{"formula": "Zr3SnO8", "sg": "Immm", "xc": "rigid-ion Morse (force field)", "alloy formation enthalpy from the P42/mnm parent compounds SnO2 and ZrO2 [meV/atom]": 2.310}